{"formula": "bare Ta(110)", "case": "surface Ta atom (bonded to H and 10 Ta, and to N of the adsorbate; 0.1 Å above the adsorbate-free surface's top heavy atom) beside the adsorbed product of the step NH2* → NH* + H* (earlier: NH2 is adsorbed alone), coverage 0.81 per nm²", "xc": "r2SCAN ΔSCF on r2SCAN+rVV10 geometries", "remark": "the product may have lower forms", "core-level Ta 4f7/2 binding energy (from the Fermi level, calibrated to one measured line) [eV]": 22.21, "core-level Ta 4f7/2 binding-energy shift (relative to the substrate's own line) [eV]": 0.64, "initial-state part of the Ta 4f7/2 shift (relative to the substrate's own line) [eV]": 0.76, "final-state (screening) part of the Ta 4f7/2 shift (relative to the substrate's own line) [eV]": -0.12}